First-principles data

ordered Sn$_{0.25}$Si$_{0.25}$Ge$_{0.5}$(11$\bar{2}$0) slab [R3m], H-capped slab of thickness 6.2 Å; WC; E$_{vac}$ − E$_{VBM}$: 4.65 eV
Sn$_2$ZnO$_3$ [P2$_1$/m], 2D slab, 1 monolayer; PBE+D3(BJ); E$_{vac}$ − E$_{VBM}$: 5.21 eV